Na$_2$LiInBr$_2$Cl$_4$ [P1, No. 1], -1.6% axial strain in the [100] direction
functional: HSE06 hybrid DFT
computed smallest direct gap: 4.685 eV

Ca$_2$MgN$_2$ [C2/m, No. 12], (001) biaxial strain, ε = +0.5%
functional: r2SCAN meta-GGA
computed smallest direct gap: 0.625 eV

CaPbTi$_2$O$_6$ [Pmm2, No. 25]
functional: GGA-PBEsol
computed smallest direct gap: 2.711 eV

phosphorus mononitride (PN) [C2/m, No. 12]
functional: SCAN+rVV10
computed smallest direct gap: 2.290 eV

molybdenum dinitride (MoN$_2$) [P$\bar{6}$m2, No. 187], at 5 gigapascals
functional: rVV10
computed smallest direct gap: 1.277 eV

Y$_2$H$_2$SeS$_3$ [Pm, No. 6], -1.5% axial strain in the [010] direction
functional: HSE06+D3(BJ)
computed smallest direct gap: 2.986 eV
energy relative to the unstrained cell: 1.205 meV/atom
uniaxial stress, positive in tension: -1.239 GPa

SbSeBr [P63mc], on the lattice of SbSeCl
functional: PBEsol+D3
computed smallest direct gap: 0.836 eV

Na$_4$ZnSb$_2$ [R$\bar{3}$m, No. 166]
functional: HSE06 hybrid DFT
computed smallest direct gap: 1.508 eV
hole mass (harmonic mean over directions): 0.566 m_e

selenium dioxide (SeO$_2$) [Pmc2$_1$, No. 26], +2% axial strain in the [010] direction
functional: HSE06+D3
computed smallest direct gap: 5.553 eV

Cs2PbF2Cl2 [I4/mmm]
functional: HSE06 hybrid DFT
computed smallest direct gap: 4.447 eV

Al$_3$AsSb$_2$ [I$\bar{4}$m2, No. 119], +3% axial strain in the [001] direction
functional: HSE06 hybrid DFT
computed smallest direct gap: 1.555 eV

MgHgSe2 [C2/m]
functional: HSE06 hybrid DFT
computed smallest direct gap: 2.107 eV